DFT results

| formula | case | theory | remark | Zn 1s binding energy shift without final-state effects, relative to the Zn average in the defect-free film [eV] | initial-state Zn 1s core-level binding energy shift relative to the same atom in the defect-free structure [eV] |
|---|---|---|---|---|---|
| amorphous In-Zn mixed oxide with a molar In-to-Zn ratio of 1:5 | Zn atom (neighbours O at 1.94, 1.94 and 1.95 Å; H at 1.64 Å; nearest metal Zn at 2.97 Å; 1.64 Å from the defect) at interstitial H (charge -1; as H on metal; nearest metals Zn at 1.6 Å, Zn at 1.7 Å, Zn at 2.4 Å, Zn at 2.6 Å and Zn at 3.1 Å) | r²SCAN | not checked against measurements; a learned potential made the glass; usually not the lowest form at this charge; without the cell's charged background, about 0.2 eV higher per unit of positive charge; with the core hole its sign may differ | 0.42 | 0.71 |
| amorphous In-Ga-Zn oxide (In:Ga:Zn = 5:1:3) | Zn atom (bonded to 4 O; 3.63 Å from the defect) at an O vacancy holding two H (charge 0; as two H on metals; the missing O was bonded to 3 In and 1 Ga; nearest metals Ga at 1.9 Å, In at 2.3 Å, In at 2.3 Å, In at 2.4 Å and In at 3.5 Å) | r²SCAN | not checked against measurements; a learned potential made the glass; with the core hole its sign may differ | 0.30 | -0.01 |
| amorphous In-Zn mixed oxide with a molar In-to-Zn ratio of 1:3 | Zn atom (bonded to 4 O; 3.63 Å from the defect) at an O vacancy (charge +2; the missing O was bonded to 2 In and 1 Zn; nearest metals In at 2.3 Å, Zn at 2.3 Å, In at 2.7 Å, Zn at 2.8 Å and Zn at 2.9 Å) | r²SCAN | not checked against measurements; a learned potential made the glass; without the cell's charged background, about 0.2 eV higher per unit of positive charge; with the core hole its sign may differ | 0.04 | 0.28 |
| amorphous InGaZnO4 of low density (5.24 g/cm³) | Zn atom (bonded to 4 O; 3.76 Å from the defect) at interstitial H (charge +1; as a hydroxyl; nearest metals Ga at 2.3 Å, Zn at 2.6 Å, Zn at 2.8 Å, Ga at 3.3 Å and In at 3.5 Å) | r²SCAN | not checked against measurements; a learned potential made the glass; without the cell's charged background, about 0.2 eV higher per unit of positive charge; with the core hole its sign may differ | -0.27 | 0.18 |
| amorphous In-Ga-Zn oxide (In:Ga:Zn = 5:1:6) | Zn atom (bonded to 4 O; 3.28 Å from the defect) at interstitial H (charge -1; as H on metal; nearest metals Ga at 1.6 Å, Ga at 2.4 Å, Zn at 2.4 Å, Zn at 2.9 Å and In at 3.2 Å) | r²SCAN | not checked against measurements; a learned potential made the glass; usually not the lowest form at this charge; without the cell's charged background, about 0.2 eV higher per unit of positive charge; with the core hole its sign may differ | 0.10 | 0.03 |
| amorphous In-Ga-Zn oxide (In:Ga:Zn = 1:3:2) | Zn atom (bonded to 4 O; 3.91 Å from the defect) at an O vacancy (charge 0; the missing O was bonded to 1 In, 1 Ga and 1 Zn; nearest metals Zn at 1.5 Å, Ga at 1.6 Å, In at 2.5 Å, Ga at 3.1 Å and Ga at 3.1 Å) | r²SCAN | not checked against measurements; a learned potential made the glass; with the core hole its sign may differ | 0.15 | -0.07 |
| amorphous multicomponent oxide with In, Ga and Zn cations in a mole ratio of 2:1:2 | Zn atom (bonded to 4 O; 3.74 Å from the defect) at an O vacancy holding one H (charge +1; as H on metal; the missing O was bonded to 1 In, 1 Ga and 1 Zn; nearest metals Ga at 1.6 Å, Zn at 2.0 Å, In at 2.4 Å, Zn at 3.5 Å and Zn at 3.7 Å) | r²SCAN | not checked against measurements; a learned potential made the glass; without the cell's charged background, about 0.2 eV higher per unit of positive charge; with the core hole its sign may differ | -0.13 | 0.04 |
| amorphous multicomponent oxide with In, Ga and Zn cations in a mole ratio of 4:2:3 | Zn atom (bonded to 5 O; 3.15 Å from the defect) at an O vacancy (charge +2; the missing O was bonded to 1 In, 1 Ga and 1 Zn; nearest metals Zn at 2.0 Å, Ga at 2.5 Å, In at 2.5 Å, Zn at 3.2 Å and Ga at 3.6 Å) | r²SCAN | not checked against measurements; a learned potential made the glass; without the cell's charged background, about 0.2 eV higher per unit of positive charge; with the core hole its sign may differ | 0.01 | 0.23 |
| amorphous multicomponent oxide with In, Ga and Zn cations in a mole ratio of 1:3:6 | Zn atom (bonded to 4 O; 3.81 Å from the defect) at interstitial H (charge -1; as H on metal; nearest metals Zn at 1.7 Å, In at 1.9 Å, Zn at 2.8 Å, Zn at 2.9 Å and Zn at 3.2 Å) | r²SCAN | not checked against measurements; a learned potential made the glass; usually not the lowest form at this charge; without the cell's charged background, about 0.2 eV higher per unit of positive charge; with the core hole its sign may differ | -0.08 | -0.10 |
| amorphous In-Zn oxide (In:Zn = 1:1) | Zn atom (neighbours O at 1.92, 1.94, 2.06 and 2.24 Å; nearest metal Zn at 3.12 Å; 1.92 Å from the defect) at an O vacancy (charge +2; the missing O was bonded to 1 In and 3 Zn; nearest metals Zn at 1.9 Å, In at 2.1 Å, Zn at 2.2 Å, Zn at 3.1 Å and Zn at 3.2 Å) | r²SCAN | not checked against measurements; a learned potential made the glass; without the cell's charged background, about 0.2 eV higher per unit of positive charge; with the core hole its sign may differ | 0.69 | 0.87 |
| amorphous multicomponent oxide with In, Ga and Zn cations in a mole ratio of 2:1:1 | Zn atom (bonded to 4 O; 3.43 Å from the defect) at an O vacancy (charge +2; the missing O was bonded to 3 In and 1 Zn; nearest metals In at 2.2 Å, In at 2.6 Å, Zn at 2.7 Å, In at 2.7 Å and In at 3.3 Å) | r²SCAN | not checked against measurements; a learned potential made the glass; includes a lasting rearrangement of the glass; without the cell's charged background, about 0.2 eV higher per unit of positive charge; with the core hole its sign may differ | -0.11 | 0.27 |
| amorphous multicomponent oxide with In, Ga and Zn cations in a mole ratio of 2:3:1 | Zn atom (bonded to 4 O; 3.35 Å from the defect) at an O vacancy holding one H (charge +1; as H on metal; the missing O was bonded to 1 In and 2 Ga; nearest metals Ga at 2.0 Å, In at 2.0 Å, Ga at 2.4 Å, Ga at 3.5 Å and Zn at 3.5 Å) | r²SCAN | not checked against measurements; a learned potential made the glass; without the cell's charged background, about 0.2 eV higher per unit of positive charge; with the core hole its sign may differ | -0.09 | -0.01 |